First-principles data

- TaN(001)/a-HfO2/TaN(001) stack, Ta atom (bonded to 4 N at 2.14 to 2.27 Å; 0.3 Å outside the electrode's outer plane) in a stack: r2SCAN ΔSCF (remark: atoms' shifts narrowly missed their lab check; one small model of the interface) Ta 4f BE shift vs. TaF5(g) (solid from EF, gas from E_vac) -12.25 eV, EB(Ta 4f) − mean EB(Ta 4f, electrode interior) -0.49 eV